{"compound": "diamond cubic Si", "space_group": "Fd-3m", "system": "Te(Si)–Te(Si) pair, total magnetic moment 1 μB for q = +1 and 0 μB for q = 0", "method": "DD-r2SCAN", "remark": "depends on the cell's size", "transition level ε(0/+) measured from the VBM [eV]": 1.02, "transition level ε(0/+) measured down from the CBM [eV]": 0.13}
{"compound": "C-type Sc2O3", "system": "point defect Ru(Sc), Wyckoff 8a site, 6-fold coordinated by O, mean neighbour distance 2.12 Å", "method": "DD-RSH-CAM", "remark": "less sure for a partly filled d or f shell; the carriers may be the host's own; a charge may not be stable; the host's gap may be too wide", "transition level ε(2+/4+) measured from the VBM [eV]": 0.54, "transition level ε(2+/4+) measured down from the CBM [eV]": 6.74}
{"compound": "HfZrO4", "space_group": "Pc", "system": "Mg on Hf's site next to W on Hf's site, an ordered alloy, in its lowest form at each charge", "method": "DD-r2SCAN", "remark": "its two charges lie on unlike sites or axes; not checked against measurements", "transition level ε(−/0) measured from the VBM [eV]": 3.72, "linear pressure coefficient of ε(0/-1) − E_VBM [meV/GPa]": 4, "pressure coefficient of the depth of the (0/-1) charge transition level below the conduction band edge [meV/GPa]": 9}
{"compound": "zinc-blende SiGe", "space_group": "F-43m", "system": "P on Si's site next to a vacancy of Si, an ordered alloy, net spin 1 μB at charge 0 and 2 μB at charge -1", "method": "r²SCAN", "remark": "the spin is unsure; the same atoms are lower as another defect; this method missed its lab check", "transition level ε(−/0) measured from the VBM [eV]": 0.31, "transition level ε(−/0) measured down from the CBM [eV]": 0.46}
{"compound": "ordered Ga0.25Al0.75P", "space_group": "P-43m", "system": "point defect Hf(Al), ordered alloy", "method": "HSE06", "remark": "spin-orbit coupling matters here, and is left out; less sure for a partly filled d or f shell; this method missed its lab check", "transition level ε(0/+) measured from the VBM [eV]": 1.84, "transition level ε(0/+) measured down from the CBM [eV]": 0.47}
{"compound": "ferroelectric orthorhombic HfO2", "system": "point defect C(O), on O bonded to 4 Hf at 2.18 Å on average, magnetization 1 μB per cell at charge +3 and 0 μB per cell at charge +2", "method": "DD-r2SCAN", "remark": "it has rearranged away from the named sites", "transition level ε(2+/3+) measured from the VBM [eV]": 3.39, "transition level ε(2+/3+) measured down from the CBM [eV]": 3.48}
{"compound": "an extra Rh atom in silicon-rich hydrogenated amorphous silicon nitride (SiN:H) with 13% H", "system": "mean over cells' lowest sites", "method": "r2SCAN+rVV10 on r2SCAN geometries", "remark": "not checked against measurements; the glass is a bond-switching model; a charge between them is left out, as it didn't stay on the guest; inside a band", "transition level ε(+/3+) measured from the VBM [eV]": -0.43}
{"compound": "wurtzite AlN", "space_group": "P63mc", "system": "Zr(Al)–C(N) pair, minimum-energy configuration at every charge state", "method": "r²SCAN", "remark": "not checked against measurements", "transition level ε(0/+) measured from the VBM [eV]": 0.67, "linear pressure coefficient of ε(+1/0) − E_VBM [meV/GPa]": 2, "pressure coefficient of the depth of the (+1/0) charge transition level below the conduction band edge [meV/GPa]": 41}
{"compound": "3C-SiC", "system": "B(C)–Al(Si) pair, minimum-energy configuration at every charge state", "method": "HSE06", "remark": "the pair may not be bound; not checked against measurements", "transition level ε(2−/−) measured from the VBM [eV]": 2.05, "linear pressure coefficient of ε(-1/-2) − E_VBM [meV/GPa]": 5, "pressure coefficient of the depth of the (-1/-2) charge transition level below the conduction band edge [meV/GPa]": -7}
{"compound": "β-Si3N4", "system": "point defect Tc(Si), spin magnetic moments of 2 and 3 μB in charge states -3 and -4, respectively, metastable in charge state -3", "method": "r²SCAN", "remark": "one charge is never the lowest (negative U); an unsure charge correction; this method missed its lab check", "transition level ε(4−/3−) measured from the VBM [eV]": 3.23, "transition level ε(4−/3−) measured down from the CBM [eV]": 1.75}
{"compound": "substitutional Si on the Sn site in freestanding SnO monolayer", "method": "dielectric-dependent range-separated hybrid r2SCAN", "remark": "an unsure charge correction; such values missed their lab check", "transition level ε(+/2+) measured from the VBM [eV]": 2.45, "transition level ε(+/2+) measured down from the CBM [eV]": 3.17, "defect level ε(+2/+1) with respect to the vacuum level [eV]": -4.61}
{"compound": "C", "space_group": "Fd-3m", "system": "H(i)–Mg(C) pair, total magnetic moment 2 μB for q = +1 and 1 μB for q = 0", "method": "HISS", "remark": "this method missed its lab check", "transition level ε(0/+) measured from the VBM [eV]": 1.41, "transition level ε(0/+) measured down from the CBM [eV]": 4.61}